| Compound | Symmetry | Case | Functional | Remark | Result |
|---|---|---|---|---|---|
| solution-phase reaction HCl + Zr(OH)(OSiH3)3 → SiH3(OH) + ZrCl(OH)(OSiH3)2 (solvent: water) | - | undissociated species, c = 1 mol/L, pure H2O as implicit solvent only | r2SCAN-D4/SMD//B3LYP-D4 | checked against only a few measurements | reaction free energy at 25 °C -21.6 kJ mol⁻¹ |
| Co | Fm-3m, cubic | step edge parallel to [010] between (100) terraces, vicinal model: unreconstructed (501), single-height steps, terrace width = 8.7 Å | r2SCAN+rVV10 on rescaled PBEsol geometries | such dipoles came out smaller than the few measured ones | dipole moment per step-edge period μ_step (positive for a work function decrease) 0.106 D |
| a-In2O3 | - | one He atom | transition-state theory on r2SCAN on r2SCAN+rVV10 geometries | not checked against measurements; a learned potential made the glass; uncertain by an order of magnitude or more; a real film may be far more permeable; in some cells a lower path may be missing | base-10 logarithm of the dilute-gas permeability P in mol/(m s Pa) at 25 °C, median across 5 cells -45.9; base-10 logarithm of the dilute-gas permeability P in mol/(m s Pa) at 200 °C, median across 5 cells -34.0; base-10 logarithm of the dilute-gas permeability P in mol/(m s Pa) at 400 °C, median across 5 cells -27.9 |
| MoS2 (N = 5) in the AbA–CaC–BcB–CaC–AbA stacking order | - | stacking sequence read from the bottom up, capital letters denote anions | optB86b-vdW | not checked against measurements; this method probably binds layers somewhat too strongly | interlayer binding energy per unit area per interface 25.23 meV Å⁻² |
| O interstitial near the amorphous HfO2/amorphous InGaZnO4 interface | - | 3.2 Å into the amorphous HfO2 from interface 2, bonded to 1 Hf + 1 O at charge +2, bonded to 1 Ga + 2 In + 1 Zn at charge -2 | HISS | one site in one model; a metastable level in HSE06; not converged with the cell's size; its depth differs with its charge; the same calculation in HSE06 missed its lab check | defect level (+2/+1) above EV of a-InGaZnO4 2.13 eV |
| hydroxylated α-Al2O3 (0001) with a bridging OH density of 15.3 nm⁻² | - | reaction O-H* + GeCl4 → O-GeCl3* + HCl (first ligand exchange), in-plane supercell area of 1.37 nm² | transition-state theory on RPBE//r2SCAN+rVV10 | r2SCAN+rVV10 missed its lab check on barriers; this method's largest rise lies between other states | log10 of the reaction rate per free site (s⁻¹) from the gas phase at 1 Torr and 100 °C -15.4; log10 of the reaction rate per free site (s⁻¹) from the gas phase at 1 Torr and 200 °C -11.9; log10 of the reaction rate per free site (s⁻¹) from the gas phase at 1 Torr and 300 °C -9.6; log10 of the reaction rate per free site (s⁻¹) from the gas phase at 1 Torr and 400 °C -7.9 |
| zinc-blende AlAs | F-43m | interstitial Ag, in the lowest form on its migration path | GGA-PBEsol | a rival form or path lies close; not checked against measurements | V_rel (q = +1, EF = VBM) 13.0 Å3; V_rel (q = +1, EF = CBM) 9.3 Å3 |
| amorphous HfO2 bearing 6.7 fluorine atoms per square nanometer | - | surface Hf atom (bonded to 5 O and F, and to N of the adsorbate; 3.3 Å below the adsorbate-free surface's top heavy atom) beside intact adsorbed HfCp(NMe2)3, θ = 0.84 nm⁻² | PBEsol ΔSCF on r2SCAN+rVV10 geometries | its lab check passed, but had no case like this; one small patch, and a learned potential made the glass; the surface is metastable, as it has a lower form; its calibration, in a metal, may not carry over; less sure for a transition metal in a compound | Hf 4f7/2 core ionization energy (relative to the vacuum level of the surface with no adsorbate, calibrated using one experimental peak) 21.87 eV |
| 4H-SiC | - | Si-site B adjacent to Si-site P (B_Si–P_Si), 4H polytype, charge 0, Cs symmetry, local vibrational mode: the 2nd highest of 3 found about its light atoms, in a phonon gap | RPBE at r2SCAN's lattice | its lab check passed, but had no case like this; the defect has a further local mode, which wasn't calculated | harmonic vibrational wavenumber 715 cm^-1 |
| Si | - | Ga substitutional adjacent to Fe in an interstitial position (Ga_Si–Fe_i), M_tot = 4 μ_B at q = +1, M_tot = 3 μ_B at q = 0 | DD-r2SCAN | the carrier changes its orbital on the way; from an extrapolated curve; such barriers missed their lab check, and real ones can be far lower | classical thermal barrier for electron capture from the 1D configuration-coordinate model, starting charge state +1 2.04 eV; classical hole-capture energy barrier from the crossing of the configuration-coordinate curves, initial charge 0 0.05 eV |
| orthorhombic Hf0.5Zr0.5O2(100)/amorphous SiO2 stack | - | Si atom (bonded to 4 O at 1.59 to 1.82 Å; 2.9 Å from the defect's centre; 6.1 Å into the amorphous SiO2 from the other interface) at an O vacancy (charge +2; 4.6 Å into the amorphous SiO2 from the interface) in a stack | HSE06 ΔSCF | atoms' shifts narrowly missed their lab check; one small model of the interface; the alloy is an ordered stand-in; atoms move off their sites; the frozen core made Si's shifts 12% too large in test molecules; not converged with the cell's size | Si 2p XPS peak shift toward higher binding energy from the average position inside the amorphous SiO2 before the defect is introduced 1.54 eV |
| cubic Sc2O3 | Ia-3, cubic | Sc-site Cd (Cd_Sc), Wyckoff 8a site with 6 O neighbours, mean distance 2.12 Å, chemical potentials set to the elemental phases | r2SCAN with HSE06 band edges | a lower state may be missing; not checked against measurements | midgap formation energy 6.75 eV; thermodynamically stable charge state at EF = E_VBM + Eg/2 -1 e |
| the reaction SiHI2* → SiI2* + H* on Si/Ti-terminated C54-TiSi2(131) (axes a < b < c) | - | - | harmonic transition-state theory on optB88-vdW//rev-vdW-DF2 | the same calculation in rev-vdW-DF2 missed its lab check on barriers; a lower path, on which other bonds change too, may exist | log10(k1/s⁻¹), forward step, T = 200 °C 1.6; log10(k1/s⁻¹), forward step, T = 300 °C 3.7; log10(k1/s⁻¹), forward step, T = 400 °C 5.2; log10(k_rev/s⁻¹) at 300 °C, per site at unit coverages 7.8 |
| InGaZnO4 | P2/m | W on In's site, Ga and Zn ordered in rows, charge +1, spin 1, on the In site with 6 O at a mean 2.19 Å, about C2h symmetry, nucleus: W with 6 O at 2.02 to 2.13 Å, part of the defect and with the most spin | DD-PBE0 on HSE06 geometries | transition-metal guests' couplings missed their lab check; sensitive to the k-mesh; much of the isotropic part may be the PAW potential's error; the PAW potential made test molecules' isotropic parts too large; rough, as it's sensitive to the k-mesh; the orbital term is left out, and may be large; the isotropic part lacks core polarization | ¹⁸³W Fermi contact coupling a_iso -136 MHz |
| gaseous B(O)Me | - | name: methyloxoboron | binary-encounter-Bethe (BEB) theory on G0W0 levels//ωB97X-D3(BJ) | not checked against measurements | incident electron energy at maximum ionization cross section 83 eV |
| clean c-TaN(100) with a distorted structure | - | surface Ta atom (bonded to 4 N, and to Cl of the adsorbate; 0.1 Å above the adsorbate-free surface's top heavy atom) beside reacted SiCl2 (split into ClSi (on N and Ta) and Cl (on Ta)), θ = 0.65 nm⁻² | PBEsol ΔSCF on r2SCAN+rVV10 geometries | its lab check passed, but had no case like this; the thin slab distorts; the surface is metastable, as it has a lower form; includes a rearrangement of the slab; the slab is probably too thin, so it may be 0.4 eV off; its calibration, in a metal, may not carry over; other products may be lower | EB(Ta 4f7/2) (EF = 0, calibrated to one experimental line) 23.84 eV |
| bond-breaking step that turns adsorbed RuHCl(CO)3 into adsorbed RuCl(CO)3 plus hydrogen adatom on Al/Ru-terminated RuAl(110) | - | - | rev-vdW-DF2 | this method puts whole depositions too far uphill | ΔE_rxn (species adsorbed separately) -0.55 eV |
| single Ti adatom on 3% biaxially tensile-strained Mo(110) | - | - | GGA-PBEsol | the same calculation in r2SCAN+rVV10 missed its lab check on metal adatoms | energy change on adsorbing an isolated atom on the surface (negative if bound) -5.658 eV |
| gas-phase protolysis TaH2(NH2)Cp2 + NH3 → TaH(NH2)2Cp2 + H2 | - | - | transition-state theory with Eckart tunneling on r2SCAN-D4//ωB97X-D3(BJ) | the same calculation in ωB97M-V missed its lab check on rates | log10 rate constant (cm3 molecule-1 s-1, 100 °C, high-P limit) -27.8; log10 rate constant (cm3 molecule-1 s-1, 200 °C, high-P limit) -24.7; log10 rate constant (cm3 molecule-1 s-1, 300 °C, high-P limit) -22.6; log10 rate constant (cm3 molecule-1 s-1, 400 °C, high-P limit) -21.1 |
| ordered AlSb0.5As0.5 | P-4m2, tetragonal | Sb-site B (B_Sb), alloy with ordered site occupancies, growth conditions best suited to forming the defect, μ_B − μ_B(elemental) = -0.1 eV, μ_Sb − μ_Sb(elemental) = -0.48 eV | r2SCAN+rVV10 with HSE06 band edges | not converged with the cell's size; not checked against measurements | charge-state -1 formation energy (EF at the VB maximum) 2.86 eV |
| supported Nb_4 cluster on bare TiN(111), Ti-terminated | - | lowest-energy isomer identified, without surface reaction | RPBE | the same calculation in r2SCAN+rVV10 missed its lab check; the slab's magnetism may be an artefact | E_form per atom (vs. bulk metal) 0.62 eV; per-atom atomization energy of the supported cluster, to free atoms and the bare surface 5.76 eV; energy to split into supported clusters of 2 and 2 atoms 0.72 eV |
| reactant complex (RC) of the protolysis Rh(CH3O)2F4(g) + CH3OH(g) → Rh(CH3O)3F3(g) + HF(g) | - | quartet spin state | ωB97X-D3(BJ) | - | entropy change from the isolated reactants at 298 K and 1 bar -161.8 J/(mol K); total Hirshfeld charge of the reactant 1 fragment -0.33 e; net spin population on the first reactant fragment 2.01 |
| added carbon atom in amorphous Ru72B28 | - | averaged over structural models, excluding tunneling | r2SCAN + harmonic transition-state theory | not checked against measurements; a site's energy may be too low, if the glass itself settled; a most stable site has a host atom moved to another place, and a lower one may have been missed; for H in metallic glasses such barriers are mostly above the measured ones; a learned potential made the glass; may be off by several orders of magnitude | common logarithm of the diffusion coefficient D (m² s⁻¹) at 25 °C -35.5; common logarithm of the diffusion coefficient D (m² s⁻¹) at 100 °C -29.7; common logarithm of the diffusion coefficient D (m² s⁻¹) at 400 °C -19.4 |
| protonolysis reaction Sn(CH3)2I2(g) + HI(g) → Sn(CH3)I3(g) + CH4(g) | - | - | CCSD(T)//ωB97X-D3(BJ) | the same calculation in ωB97M-V missed its lab check on activation energies; its basis overbinds saddles with such heavy atoms, so the barrier is probably too low | activation enthalpy at 298 K relative to the separated reactants on the singlet surface 115.4 kJ mol⁻¹ |